Simulation summary

We ran DFT (PBE) on KAlNb2O6 (P4/mmm) and found that its enthalpy of formation is -2.17 eV per atom.
We ran r2SCAN+rVV10 on CdZnPBr (R3m) and found that its N(E) within ~0.2 eV of EF is 0.075 states/eV per atom.